Computed values

crystal & system & functional & remark & length of the shortest silicon–hydrogen bond [Å] & max. Si-H bond distance [Å] & length of the shortest silicon–iodine bond [Å] & max. Si-I bond distance [Å] & height relative to the topmost heavy atom of the surface before adsorption [Å] \\
\hline
O(2×1)/Mo(110) with threefold-hollow adsorption at θ_O = 0.5 & Si atom (bonded to 2 H and 2 I) of intact adsorbed SiH2I2, adsorption density 0.89 nm⁻² & r²SCAN+rVV10 & at best metastable, as a reacted form is lower & 1.47 & 1.48 & 2.44 & 2.48 & 2.9 \\